According to HSE06 at r2SCAN's lattice, Pt on Si's site next to interstitial H in diamond cubic Si in Fd-3m (charge -1, C1 but nearly Cs symmetry, local vibrational mode: the 2nd highest of 3, a bend or wag of H across its bond to Pt) (remark: the ground state's spin is unsure) has a harmonic vibrational frequency (64-site supercell, single k-point) of 641 cm^-1.
At the r2SCAN level, the H-C pair (H_i–C_O) in low quartz (SiO2) (charge 0, C1 symmetry, local vibrational mode: the 2nd highest of 2, a bend or wag of H across its bond to C, in a phonon gap) (remark: its lab check passed, but had no case like this) shows a harmonic frequency of 922 cm^-1 and a harmonic LVM frequency (defect carbon as ¹³C instead of ¹²C) of 913 cm^-1.